{"compound": "MoCp(CO)2(NO) adsorbed on Mo(321) precovered with 10.8 O per nm²", "system": "1.67 nm² cell", "method": "rev-vdW-DF2", "longest intra-adsorbate C-O bond length [angstrom]": 1.41, "molybdenum–nitrogen bond length in the adsorbate [angstrom]": 2.04, "nitrogen–oxygen bond length in the adsorbate [angstrom]": 1.38}
{"compound": "Al(N(CH3)2)2(acac) adsorbed on Al-terminated Ni2Al3(10-11)", "system": "acac: acetylacetonate", "method": "rev-vdW-DF2", "longest intra-adsorbate C-O bond length [angstrom]": 1.50, "longest intra-adsorbate Al-N bond length [angstrom]": 1.96, "longest intra-adsorbate C-N bond length [angstrom]": 1.49}
{"compound": "Ir(hfac)(CO)2 adsorbed on Ir(211) precovered with 2.2 Si per nm²", "system": "1.82 nm² cell, hfac: hexafluoroacetylacetonate", "method": "rev-vdW-DF2", "longest intra-adsorbate C-O bond length [angstrom]": 1.35, "r_max(C–C), adsorbate-internal bonds [angstrom]": 1.55, "iridium–oxygen bond length in the adsorbate [angstrom]": 2.17, "longest intra-adsorbate C-F bond length [angstrom]": 1.36}